First-principles data

Al7GaLa7O24Pb (P1, triclinic), element: Pb / a learned potential, harmonic, on a structure that the potential relaxed and DFT didn't / lowest zone-center optical phonon frequency (MLIP, imaginary shown as negative) 60 1/cm / MLIP highest zone-center phonon frequency without the non-analytical correction 787 1/cm / lowest phonon frequency at cell-doubling wavevectors from a machine-learning potential (negative if imaginary) 49 1/cm / frequency of the most unstable phonon mode with a machine-learned interatomic potential (negative, or 0 if all modes are stable) 0 1/cm / MLIP maximum phonon frequency 795 1/cm / first moment of the normalised phonon DOS from a machine-learned potential 374 1/cm
Ge7O16Pb (C2, monoclinic) / a learned potential, harmonic, on a structure that the potential relaxed and DFT didn't / lowest zone-center optical phonon frequency (MLIP, imaginary shown as negative) 56 1/cm / MLIP highest zone-center phonon frequency without the non-analytical correction 982 1/cm / lowest phonon frequency at cell-doubling wavevectors from a machine-learning potential (negative if imaginary) 28 1/cm / frequency of the most unstable phonon mode with a machine-learned interatomic potential (negative, or 0 if all modes are stable) 0 1/cm / MLIP maximum phonon frequency 991 1/cm / first moment of the normalised phonon DOS from a machine-learned potential 423 1/cm
Ba3In2O4Y (P-421m, tetragonal) / a learned potential, harmonic, on a structure that the potential relaxed and DFT didn't / lowest zone-center optical phonon frequency (MLIP, imaginary shown as negative) 32 1/cm / MLIP highest zone-center phonon frequency without the non-analytical correction 662 1/cm / lowest phonon frequency at cell-doubling wavevectors from a machine-learning potential (negative if imaginary) 17 1/cm / frequency of the most unstable phonon mode with a machine-learned interatomic potential (negative, or 0 if all modes are stable) 0 1/cm / MLIP maximum phonon frequency 662 1/cm / first moment of the normalised phonon DOS from a machine-learned potential 192 1/cm
Ag3Cl4 (R-3m, rhombohedral) / a learned potential, harmonic, on a structure that the potential relaxed and DFT didn't / lowest zone-center optical phonon frequency (MLIP, imaginary shown as negative) -87 1/cm / MLIP highest zone-center phonon frequency without the non-analytical correction 200 1/cm / lowest phonon frequency at cell-doubling wavevectors from a machine-learning potential (negative if imaginary) -88 1/cm / frequency of the most unstable phonon mode with a machine-learned interatomic potential (negative, or 0 if all modes are stable) -92 1/cm / MLIP maximum phonon frequency 218 1/cm